Calculated properties

C10H6O6 (C2/c), at 4.5 GPa
functional: rVV10
softest optical mode frequency at q = 0 (negative if unstable): 77.96 1/cm

GaAlBAs$_3$ (Cm)
functional: PBEsol
softest optical mode frequency at q = 0 (negative if unstable): 82.00 1/cm

MnFe5Ni6 (Cmmm)
functional: PBEsol
softest optical mode frequency at q = 0 (negative if unstable): 151.4 1/cm

strontium silver germanide (SrAgGe$_3$) (I4mm)
functional: PBEsol
softest optical mode frequency at q = 0 (negative if unstable): 72.02 1/cm

lithium uranium iron arsenide (LiUFe$_4$As$_4$) (Cmmm)
functional: PBEsol
softest optical mode frequency at q = 0 (negative if unstable): 45.42 1/cm

C$_2$H$_6$Cl$_5$TaTe (Cmc2$_1$), P = 1 GPa
functional: r²SCAN+D3(BJ)
softest optical mode frequency at q = 0 (negative if unstable): 12.71 1/cm

barium lead iodide (BaPbI) (R-3m)
functional: rev-vdW-DF2
softest optical mode frequency at q = 0 (negative if unstable): 36.62 1/cm

sodium niobium vanadium sulfide (Na$_2$NbVS$_4$) (P-6m2)
functional: r2SCAN
softest optical mode frequency at q = 0 (negative if unstable): 60.90 1/cm

ScAg$_2$SbS$_4$ (P2/m)
functional: PET-MAD-S 1.6+D3(BJ) (machine-learned potential)
softest optical mode frequency at q = 0 (negative if unstable): 34.24 1/cm

Hf-Zr compound HfZr (P-6m2)
functional: r2SCAN
softest optical mode frequency at q = 0 (negative if unstable): 93.15 1/cm

titanium ruthenium germanide (TiRu$_4$Ge$_3$) (I4/mmm)
functional: PBEsol
softest optical mode frequency at q = 0 (negative if unstable): 109.6 1/cm

titanium iridium nickel boride (Ti$_2$Ir$_4$Ni$_2$B) (I4/mmm)
functional: PBEsol
softest optical mode frequency at q = 0 (negative if unstable): 75.97 1/cm

Ta-Co-Al compound Ta$_2$Co$_2$Al (P4/mbm)
functional: PET-OMat-S (machine-learned potential)
softest optical mode frequency at q = 0 (negative if unstable): 63.64 1/cm

bismuth ruthenium aluminum oxide (Bi$_2$RuAlO$_6$) (R-3m)
functional: MACE-MPA-0 (machine-learned potential)
softest optical mode frequency at q = 0 (negative if unstable): -173.9 1/cm

thallium strontium zinc sulfide (Tl$_2$SrZn$_2$S$_4$) (C2/m)
functional: PET-MAD-S 1.6 (machine-learned potential)
softest optical mode frequency at q = 0 (negative if unstable): 14.87 1/cm

Lu-Li-Sn compound LuLiSn$_2$ (P4/nmm)
functional: HSE06
softest optical mode frequency at q = 0 (negative if unstable): 44.26 1/cm

Sb$_6$MoO$_{12}$ (R-3)
functional: PBEsol0
softest optical mode frequency at q = 0 (negative if unstable): 62.36 1/cm

hafnium tantalum vanadium oxide (HfTa$_2$VO$_8$) (C222)
functional: PET-OMat-S (machine-learned potential)
softest optical mode frequency at q = 0 (negative if unstable): 72.09 1/cm

Nb2GeAs3 (P-4m2)
functional: HSE06
softest optical mode frequency at q = 0 (negative if unstable): 121.4 1/cm

BaHfSb$_2$O$_8$ (P-3m1)
functional: MACE-MPA-0+D3(BJ) (machine-learned potential)
softest optical mode frequency at q = 0 (negative if unstable): -83.86 1/cm

Cd4S2SeTe (P3m1)
functional: r2SCAN
softest optical mode frequency at q = 0 (negative if unstable): 25.11 1/cm

In$_4$Hf$_2$SiO$_{12}$ (P1)
functional: PET-MAD-S 1.6 (machine-learned potential)
softest optical mode frequency at q = 0 (negative if unstable): 92.10 1/cm

K5PtAuO2 (P4/mmm)
functional: MACE-MPA-0 (machine-learned potential)
softest optical mode frequency at q = 0 (negative if unstable): 29.21 1/cm

Ba-Hg-Pb compound Ba$_4$HgPb$_2$ (R-3m)
functional: SevenNet-l3i5 (machine-learned potential)
softest optical mode frequency at q = 0 (negative if unstable): 34.10 1/cm

nickel vanadium silicide (Ni$_2$VSi) (Pmc2$_1$)
functional: MACE-MPA-0 (machine-learned potential)
remark: doubtful: it relaxed to a cell whose proportions differ from the given one's by over 8%
softest optical mode frequency at q = 0 (negative if unstable): 49.15 1/cm

scandium gold sulfide (ScAuS$_2$) (R-3m)
functional: PET-OMat-S (machine-learned potential)
softest optical mode frequency at q = 0 (negative if unstable): -62.43 1/cm

Ag-Sn compound Ag$_4$Sn (R-3m)
functional: PET-OMat-S (machine-learned potential)
softest optical mode frequency at q = 0 (negative if unstable): 27.59 1/cm

W-Ni compound WNi$_7$ (P-6m2)
functional: PBEsol
softest optical mode frequency at q = 0 (negative if unstable): 113.2 1/cm

cadmium aluminum oxide (CdAl$_2$O$_4$) (R3m)
functional: r²SCAN+D3(BJ)
softest optical mode frequency at q = 0 (negative if unstable): 35.41 1/cm
relative permittivity ε$_r$ (electronic contribution, averaged over directions): 3.457
n$_{avg}$ (long-wavelength limit, mean over directions): 1.859
birefringence (n$_e$ − n$_o$): 0.034

Ca3Sc2O6 (I4/mmm)
functional: PBEsol
softest optical mode frequency at q = 0 (negative if unstable): -106.1 1/cm
relative permittivity ε$_r$ (electronic contribution, averaged over directions): 4.154
n$_{avg}$ (long-wavelength limit, mean over directions): 2.038
birefringence (n$_e$ − n$_o$): -0.010

Ta-Pt compound Ta$_8$Pt (I4/mmm)
functional: SevenNet-0 (machine-learned potential)
softest optical mode frequency at q = 0 (negative if unstable): 50.59 1/cm

V-Mn-Fe-Al compound VMnFeAl (F-43m)
functional: MACE-MPA-0 (machine-learned potential)
softest optical mode frequency at q = 0 (negative if unstable): 211.0 1/cm